r²SCAN+U gives CrIn2O8Pu in Cmmm an electrons per atom (filled shells, In 5s) of 0.5, a band centre from the valence band top (filled shells, In 5s) of -5.74 eV, an electrons per atom (filled shells, In 5p) of 0.7, a band centre from the valence band top (filled shells, In 5p) of -4.08 eV, an electrons per atom (filled shells, Cr 3d) of 3.9 and a band centre from the valence band top (filled shells, Cr 3d) of -3.23 eV. r²SCAN predicts that La3Sn7 in Cmmm has an electrons per atom (filled shells, Sn 5p) of 2.5 and a band centre from the Fermi level (filled shells, Sn 5p) of -2.28 eV. r²SCAN predicts that ZrTi2Ni2Pd2As4 in Pm has an electrons per atom (filled shells, Pd 4d) of 9.1, a band centre from the Fermi level (filled shells, Pd 4d) of -4.09 eV, an electrons per atom (filled shells, As 4s) of 1.6, a band centre from the Fermi level (filled shells, As 4s) of -12.19 eV, an electrons per atom (filled shells, As 4p) of 3.8 and a band centre from the Fermi level (filled shells, As 4p) of -4.32 eV. r²SCAN+U predicts that Cs2KWF6 in R-3m has an electrons per atom (filled shells, F 2p) of 5.7 and a band centre from the valence band top (filled shells, F 2p) of -5.00 eV. r²SCAN gives GaRh5Ti4 in P4/mmm an electrons per atom (filled shells, Ga 4p) of 2.2 and a band centre from the Fermi level (filled shells, Ga 4p) of -4.35 eV. r²SCAN predicts that Ca4CuIn12 in Im-3m has an electrons per atom (filled shells, Cu 3d) of 9.7, a band centre from the Fermi level (filled shells, Cu 3d) of -3.57 eV, an electrons per atom (filled shells, In 5s) of 1.3, a band centre from the Fermi level (filled shells, In 5s) of -5.22 eV, an electrons per atom (filled shells, In 5p) of 2.2 and a band centre from the Fermi level (filled shells, In 5p) of -2.79 eV. r²SCAN gives AlRhRuSi in F-43m an electrons per atom (filled shells, Si 3p) of 2.6 and a band centre from the Fermi level (filled shells, Si 3p) of -5.86 eV. r²SCAN gives PS5Sc7 in Cmcm an electrons per atom (filled shells, Sc 3d) of 2.0, a band centre from the Fermi level (filled shells, Sc 3d) of -2.94 eV, an electrons per atom (filled shells, P 3p) of 4.1, a band centre from the Fermi level (filled shells, P 3p) of -3.65 eV, an electrons per atom (filled shells, S 3p) of 4.7 and a band centre from the Fermi level (filled shells, S 3p) of -5.50 eV.